Calculated properties

Mg$_{2}$Pd$_{3}$Ti$_{2}$O$_{12}$ (space group P2/m) / r2SCAN+U / calculated energy gap: 1.57 eV
LiScO$_{2}$ (space group I4$_{1}$/amd) / DFT-r2SCAN / calculated energy gap: 4.51 eV
MnAlO$_{3}$ (space group Pnma) / DFT-HSE06 / calculated energy gap: 3.36 eV
Al$_{2}$(N$_{3}$)$_{3}$N (space group R$\bar{3}$m) / GW (G₀W₀@HSE06) / calculated energy gap: 5.23 eV
La$_{3}$BiS$_{3}$ (space group R3c) / DFT-HSE06 / calculated energy gap: 0.84 eV
MgBe2P2 (space group P-3m1) / DFT-HSE06 / calculated energy gap: 1.29 eV
B$_{5}$C$_{2}$ (space group C2/c) / DFT-HSE06 / calculated energy gap: 3.95 eV
ordered K$_{0.5}$Na$_{0.5}$MoO$_{3}$ (space group P4/mmm) / DFT-r2SCAN / calculated energy gap: 0.00 eV
ScZrF7 (space group Cmcm) / DFT-HSE06 / calculated energy gap: 7.82 eV
Lu$_{2}$RuO$_{6}$ (space group C2/c) / DFT-HSE06 / calculated energy gap: 2.22 eV
Ba$_{3}$IrO$_{6}$ (space group R$\bar{3}$) / DFT-HSE06 / calculated energy gap: 1.94 eV
Cs2AgVS4 (space group Fddd) / DFT-HSE06 / calculated energy gap: 2.46 eV
SrYGaTe$_{4}$ (space group Pnma) / DFT-r2SCAN / calculated energy gap: 1.44 eV
InGeO (space group Cmme) / DFT-r2SCAN / calculated energy gap: 0.72 eV
CsClO$_{4}$ (space group P4/n) / DFT-HSE06 / calculated energy gap: 7.82 eV
Ag$_{2}$ReCl$_{6}$ (space group P$\bar{3}$1m) / DFT-HSE06 / calculated energy gap: 2.44 eV
W2ReOs2C (space group P-6m2) / DFT-r2SCAN / calculated energy gap: 0.00 eV
Sr$_{2}$MgIrO$_{6}$ (space group I4/m) / DFT-HSE06 / calculated energy gap: 1.53 eV
BaTeO2(SO4) (space group P21/c) / DFT-r2SCAN / calculated energy gap: 3.87 eV
LiCa$_{2}$Mn$_{2}$P$_{3}$ (space group P6$_{3}$/mmc) / DFT-r2SCAN / calculated energy gap: 0.46 eV
ordered Cs$_{0.8}$Rb$_{0.2}$Au (space group P4/mmm) / DFT-HSE06 / calculated energy gap: 0.96 eV
Zn$_{6}$In$_{3}$GaAl$_{2}$S$_{15}$ (space group P31m) / optB86b-vdW / calculated energy gap: 1.28 eV
Sn$_{2}$VO$_{6}$ (space group Pmn2$_{1}$) / r2SCAN+U+rVV10 / calculated energy gap: 0.95 eV
InAl$_{2}$As$_{3}$ (space group Imm2) / DFT-r2SCAN / calculated energy gap: 1.63 eV